Simulation summary

r²SCAN on HSE06 geometries run on 4H-SiC [P63mc], Mg substituting for Si adjacent to B substituting for Si, 4H polytype, charge -2, spin 1/2, on the quasi-cubic site of Si and the quasi-cubic site of Si, about C1 symmetry, nucleus: C with 4 Si at 1.87 to 1.90 Å, 2.88 Å from the atom with the most spin (remark: in a test radical the isotropic part was over 25% off the all-electron value) finished: isotropic ¹³C hyperfine coupling a = 17.0 MHz, axial ¹³C hyperfine coupling b (A∥ = a + 2b) = 6.61 MHz
HSE06 run on cubic diamond (C), Co on a lattice site, charge -1, spin 1, about C3v symmetry, nucleus: C with 3 C at 1.51 to 1.52 Å and 1 Co at 1.76 Å, 1.76 Å from the atom with the most spin finished: isotropic ¹³C hyperfine coupling a = -22.2 MHz, axial ¹³C hyperfine coupling b (A∥ = a + 2b) = -2.40 MHz, net spin on the atom (in its Voronoi cell) = -0.055 electrons, net s spin on the atom (in its PAW sphere) = -0.008 electrons, net p spin on the atom (in its PAW sphere) = -0.049 electrons